zinc metagermanate ilmenite
functional: RS-DDH
computed smallest direct gap: 5.322 eV

Ca4BiTe2Br (I4/mmm), at 1.5 GPa
functional: PBEsol0
computed smallest direct gap: 2.174 eV

Mg$_{2}$Ba$_{3}$As$_{4}$ (#12), at 3 GPa
functional: r2SCAN
lowest optical phonon at the zone centre (negative if imaginary): 61.81 cm⁻¹

ThCr2Si2-type LaCo2P2 (I4/mmm), at 2 GPa
functional: r2SCAN
change in volume: -1.639 %

Ga6P3Sb2As (Cm)
functional: PBEsol
remark: doubtful: the gap is so narrow that the bands may be inverted
hole mass (harmonic mean over directions): 0.123 m_e

ordered In$_{0.5}$Ga$_{0.25}$Al$_{0.25}$Se (#5), ε$_{biax}$ = +4.5% in the (001) plane, all other strains zero
functional: r2SCAN
mean distance to the nearest neighbour: 2.643 Å
shortest distance from Ga to its first shell of neighbours: 2.452 Å
longest distance from Ga to its first shell of neighbours: 2.454 Å

sodium lutetium sulfide (#166)
functional: PBEsol
computed smallest direct gap: 3.067 eV

TiMo2Pt (Ama2)
functional: r2SCAN
volume: 15.5 Å³ per atom

K$_{2}$H$_{6}$SiO$_{6}$ (#148)
functional: PBEsol
volume: 9.0 Å³ per atom

W3Te4 (P63/m), +3% uniaxial strain along [1-100]
functional: LDA
volume: 23.2 Å³ per atom

MgAgKSeS (#2)
functional: PET-MAD-S 1.6 (machine-learned potential)
lowest optical phonon at the zone centre (negative if imaginary): 33.83 cm⁻¹

SrLi$_{2}$Te$_{2}$ (#164)
functional: GW (G₀W₀@r2SCAN)
computed band gap: 3.87 eV

PdRuZr$_{2}$ (#225)
functional: HSE06
elastic constant C44: 53.69 GPa
Poisson's ratio (Hill average): 0.395
longitudinal speed of sound in a polycrystal: 4.950 km/s
transverse speed of sound in a polycrystal: 2.064 km/s
elastic Debye temperature: 266.0 K

TaRbN$_{2}$ (#166)
functional: SevenNet-0 (machine-learned potential)
shear modulus (Hill average): 60.82 GPa
Young's modulus (Hill average): 159.2 GPa
elastic constant C11: 276.4 GPa
elastic constant C12: 123.5 GPa
elastic constant C13: 57.05 GPa
elastic constant C33: 239.6 GPa

Pd$_{2}$VTiSi$_{4}$ (#123)
functional: r2SCAN
computed band gap: 0.00 eV

In$_{6}$ZrAl (#123)
functional: PBEsol
resistivity at 300 K: 28.2 μΩ cm